PBEsol run on Ti5TaCo6, (010) film, about 12 Å thick ({110} on the underlying cubic axes), with Ni for the outermost Co finished: density of states within about 0.2 eV of the Fermi level = 1.239 states/eV per atom, spin polarisation near the Fermi level = -0.36 %
HSE06 run on Ta2W [I4/mmm], (001) surface, 4.9 Å film (remark: doubtful) finished: density of states within about 0.2 eV of the Fermi level = 0.576 states/eV per atom
rev-vdW-DF2 run on PdSeS [P3m1, #156], 2D form, 3 layers thick finished: density of states within about 0.2 eV of the Fermi level = 0.422 states/eV per atom
PBEsol run on NaNiO2 (010) [P2_1/c, #14], 4.5 Å slab finished: density of states within about 0.2 eV of the Fermi level = 0.443 states/eV per atom, spin polarisation near the Fermi level = -32.16 %, largest spin moment on one atom = 0.791 μB
r²SCAN+SOC run on Ca3PdIn3Ge2 (10-10) [P-62m, #189], 12.6 Å slab finished: density of states within about 0.2 eV of the Fermi level = 0.484 states/eV per atom
r2SCAN run on ZrNbSi [Pnma], (010) surface, 7.2 Å film finished: density of states within about 0.2 eV of the Fermi level = 0.760 states/eV per atom
BEEF-vdW run on RuRhCo [I4mm, #107] finished: density of states within about 0.2 eV of the Fermi level = 1.254 states/eV per atom, mean Fermi velocity = 3.821 10⁵ m/s, spin polarisation near the Fermi level = -9.26 %, largest spin moment on one atom = 1.012 μB
r²SCAN+rVV10 run on Cr8Rh (101) [I4/mmm, #139], 5.4 Å slab finished: density of states within about 0.2 eV of the Fermi level = 0.980 states/eV per atom
BLYP run on Pt3Ag5 [P4/mmm, #123] finished: density of states within about 0.2 eV of the Fermi level = 0.742 states/eV per atom
LDA run on LaYNiCu (110) [F-43m, #216], 9.8 Å slab finished: density of states within about 0.2 eV of the Fermi level = 0.908 states/eV per atom
LDA run on NpAs2 [P4/nmm], (100) surface, 7.8 Å film finished: density of states within about 0.2 eV of the Fermi level = 2.904 states/eV per atom, spin polarisation near the Fermi level = 86.44 %, largest spin moment on one atom = 3.471 μB
HSE06 run on Co2AlSi (110) [P4/mmm, #123], 3.8 Å slab finished: density of states within about 0.2 eV of the Fermi level = 0.149 states/eV per atom, spin polarisation near the Fermi level = 8.86 %, largest spin moment on one atom = 1.556 μB
LDA run on Sr2NiO3Cl (100) [P4/nmm, #129], 5.7 Å slab finished: density of states within about 0.2 eV of the Fermi level = 0.359 states/eV per atom, spin polarisation near the Fermi level = -25.28 %, largest spin moment on one atom = 0.878 μB
r2SCAN run on Ca6AuSb2 [P-62m], (10-10) surface, 14.2 Å film (remark: doubtful: the k-mesh, or the interpolation on it, may be too coarse) finished: density of states within about 0.2 eV of the Fermi level = 0.303 states/eV per atom
AM05 run on LaInAl (11-20) [P-6m2, #187], 4.8 Å slab finished: density of states within about 0.2 eV of the Fermi level = 1.194 states/eV per atom
v2-sregTM run on CaNi2In2 (100) [I4/mmm, #139], 8.6 Å slab finished: density of states within about 0.2 eV of the Fermi level = 0.675 states/eV per atom
r2SCAN run on MgAu8Ga2 [C2/m], (110) surface, 7.7 Å film finished: density of states within about 0.2 eV of the Fermi level = 0.239 states/eV per atom
r2SCAN run on TaNbMo2 (110) [P4/mmm, #123], 4.5 Å slab finished: density of states within about 0.2 eV of the Fermi level = 1.314 states/eV per atom
r2SCAN run on Ir2Co, (110) film, about 9 Å thick ({100} on the underlying cubic axes), with Rh for the outermost Co finished: density of states within about 0.2 eV of the Fermi level = 1.133 states/eV per atom, spin polarisation near the Fermi level = -9.10 %, largest spin moment on one atom = 1.978 μB
PBEsol run on Sr8Ca (101) [I4/mmm, #139], 10.6 Å slab finished: density of states within about 0.2 eV of the Fermi level = 1.454 states/eV per atom
PBEsol run on Ag5Al, slab cut parallel to the (10-10) plane, ~9 Å thick ({11-20} of the parent hexagonal lattice), outermost Ag replaced by Cu (remark: doubtful) finished: density of states within about 0.2 eV of the Fermi level = 0.352 states/eV per atom
r2SCAN run on Hf5In3, slab cut parallel to the (110) plane, ~11 Å thick ({100} of the parent cubic lattice), outermost In replaced by Ga finished: density of states within about 0.2 eV of the Fermi level = 0.933 states/eV per atom
HSE06 run on MgLaCu2 (10-10) [P6_3/mmc, #194], 7.9 Å slab (remark: doubtful) finished: density of states within about 0.2 eV of the Fermi level = 0.584 states/eV per atom
PBEsol run on Nb4AuSiC2 (11-20) [P-6m2, #187], 7.9 Å slab finished: density of states within about 0.2 eV of the Fermi level = 0.693 states/eV per atom